Q: What does GGA-PBEsol give for the band of the Si-O stretch of OH bonded to Si (mixed with the motion of the slab's own bonds; 2 modes per cell) at the reacting site before the step O-HfBr3* + H → O-HfBr2* + HBr (earlier: HfBr4 binds at O-H and loses Br as HBr) on α-cristobalite SiO$_2$(101) slab bearing 4.9 single silanols (≡Si-OH) per square nanometer of surface (supercell cross-section 1.6 nm²) (remark: not checked against measurements; rough, from few k-points)?
A: The absolute IR intensity A per cell (E ∥ surface, both directions summed) is 78 km/mol.

Task: estimate the GGA-PBEsol result for the band of the Si-H stretch of SiH bonded to three Si (mixed with the antisymmetric Ge-H stretch of GeH3 bonded to Ge; 2 modes per cell) at the reacting site after the step Ge2H6(g) → GeH3* + GeH3* (at two bonded surface atoms (bare Ge and bare Ge)) on otherwise H-covered Si(110) (1.3 nm² cell) (remark: not checked against measurements; the product may have lower forms).
Answer: infrared band strength per cell for out-of-plane polarisation 2.7 km/mol